DFT-r2SCAN gives Ar at the Σ11 symmetric tilt grain boundary of bcc Mo with boundary plane (332) and tilt axis [11̄0] (interstitial site of lowest energy, 1 impurity atom per 0.93 nm²) (remark: this method missed its lab check) a segregation energy from a substitutional site in bulk Mo (negative if bound) of -0.80 eV.